According to PBEsol ΔSCF on r²SCAN+rVV10 geometries, a surface Ir atom (bonded to O and 9 Ir, and to Br of the adsorbate; 1.1 Å below the adsorbate-free surface's top heavy atom) beside intact adsorbed SiBr4 on Ir(111)-(2×2) with 0.25 ML of O in fcc sites (areal coverage of 0.98 per square nanometer) (remark: its lab check passed, but had no case like this; at best metastable, as a reacted form is lower) has an Ir 4f7/2 core-level binding energy relative to E_F (calibrated against one experimental peak) of 60.76 eV and a binding energy offset of the iridium 4f7/2 photoemission peak from the substrate's own peak of -0.05 eV.